Simulation summary

a defect-free freestanding 1H-WS2 monolayer with one Se atom on it was studied in r2SCAN+rVV10 (remark: bonds of the sheet break open; new bonds form within the sheet; the atom probably desorbs more easily than it passes), where its ZPVE correction to the penetration barrier from the adsorption site equals 0.01 eV.